DFT results

- MnTl2BrCl5 (I4mm): vdW-DF-cx (remark: doubtful: it includes the strain energy of another functional's geometry) energy of mixing ΔE_mix (reference states: Tl2MnBr6 and Tl2MnCl6, both in space group Fm-3m) 2.258 meV atom⁻¹